Formula & Space group & System & Functional & Result \\
\hline
TiWO$_5$ & #26 & - & rev-vdW-DF2 & mean atomic volume 15.1 Å³/atom \\
La$_2$PtGeO$_6$ & #148 & lattice fixed to that of La$_2$PtSiO$_6$ & AM05 & density of electronic states g(E) within roughly 0.2 eV on either side of the Fermi level 0.423 states/eV per atom \\